DFT results

Within HSE06 ΔSCF on r2SCAN+rVV10 geometries, a surface Hf atom (bonded to 6 O, and to N of the adsorbate; 3.2 Å below the adsorbate-free surface's top heavy atom) beside intact adsorbed NH3 on a-HfO2 (6.7 OH/nm²) (0.84 nm⁻² coverage) (remark: its lab check passed, but had no case like this; one small patch, and a learned potential made the glass; its calibration, in a metal, may not carry over; less sure for a transition metal in a compound) is found to have a Hf 4f7/2 binding energy (referenced to the vacuum level of the adsorbate-free surface, calibrated to one measured line) of 20.75 eV.